Y2AgAl3 (Cm) was studied in r²SCAN, where its avg. Bader vol. (Y) equals 17.0 Å^3, its avg. Bader vol. (Ag) equals 28.8 Å^3 and its avg. Bader vol. (Al) equals 21.8 Å^3.
Within r²SCAN, SrCa6Ni2 (Immm) is found to have an avg. Bader vol. (Sr) of 48.2 Å^3, an avg. Bader vol. (Ca) of 25.6 Å^3 and an avg. Bader vol. (Ni) of 50.3 Å^3.
Within r²SCAN, Ba5CaAu3 (P2/m) is found to have an avg. Bader vol. (Ba) of 43.3 Å^3, an avg. Bader vol. (Ca) of 29.3 Å^3 and an avg. Bader vol. (Au) of 57.7 Å^3.
Within r2SCAN+rVV10, CsGaTe2 (C2/c) is found to have an avg. Bader vol. (Cs) of 40.3 Å^3, an avg. Bader vol. (Ga) of 17.7 Å^3 and an avg. Bader vol. (Te) of 48.7 Å^3.
Within r²SCAN, Ag5S2F2 (C2/m) is found to have an avg. Bader vol. (Ag) of 19.1 Å^3, an avg. Bader vol. (S) of 20.8 Å^3 and an avg. Bader vol. (F) of 12.8 Å^3.
Within r²SCAN, LaPtSn3 (P21/m) is found to have an avg. Bader vol. (La) of 23.5 Å^3, an avg. Bader vol. (Pt) of 25.8 Å^3 and an avg. Bader vol. (Sn) of 26.2 Å^3.
V2Mo (I4/mmm) was studied in r²SCAN, where its avg. Bader vol. (V) equals 11.9 Å^3 and its avg. Bader vol. (Mo) equals 18.1 Å^3.
Within r²SCAN, In3Ga13 (Pmm2) is found to have an avg. Bader vol. (In) of 22.9 Å^3 and an avg. Bader vol. (Ga) of 19.2 Å^3.
Within r²SCAN, HfZr4Fe5 (P4/mmm) is found to have an avg. Bader vol. (Hf) of 14.3 Å^3, an avg. Bader vol. (Zr) of 14.3 Å^3 and an avg. Bader vol. (Fe) of 17.7 Å^3.
Sc2RuZn4 (P4/nmm) was studied in r²SCAN, where its avg. Bader vol. (Sc) equals 11.4 Å^3, its avg. Bader vol. (Ru) equals 20.5 Å^3 and its avg. Bader vol. (Zn) equals 17.1 Å^3.
Na6VBr8 (Fm-3m) was studied in r2SCAN+U+rVV10, where its avg. Bader vol. (Na) equals 9.4 Å^3, its avg. Bader vol. (V) equals 12.7 Å^3 and its avg. Bader vol. (Br) equals 40.5 Å^3.
C5H6ClN3O2 (P-1) was studied in r2SCAN+rVV10, where its avg. Bader vol. (C) equals 8.0 Å^3, its avg. Bader vol. (H) equals 6.2 Å^3, its avg. Bader vol. (O) equals 15.5 Å^3, its avg. Bader vol. (N) equals 11.1 Å^3 and its avg. Bader vol. (Cl) equals 26.4 Å^3.